## N2O2Pt (space group R-3m), pressurized to 1 GPa
HSE06+D3 results
computed smallest direct gap: 4.081 eV

## AlO3Sb (space group R3m)
LAK results
volume: 12 Å³/atom

## N2TaV (space group Pmm2)
r²SCAN results
density: 11.10 g/cm³
mean distance to the nearest neighbour: 2.138 Å
lattice constant a: 2.776 Å
lattice constant b: 2.857 Å
lattice constant c: 4.900 Å
mean distance from the V site to its 6 nearest neighbours: 2.133 Å

## FePtRe (space group P3m1)
r²SCAN results
remark: not the ground state; doubtful
lowest optical phonon at the zone centre (negative if imaginary): -27.35 cm⁻¹

## CaHgF4 (space group P4/mmm), 1 + 1 superlattice
TASK results
mean electron effective mass: 0.66 m_e

## Ag2GeTe3 (space group Cmc21)
PBEsol results
bulk modulus: 48 GPa

## CuNi2Y2 (space group Immm)
PET-OMat-S (machine-learned potential) results
volume: 18 Å³/atom

## NbRu7 (space group Fmm2)
PET-MAD-S 1.6 (machine-learned potential) results
remark: without LO-TO splitting
highest zone-center phonon frequency: 240 cm-1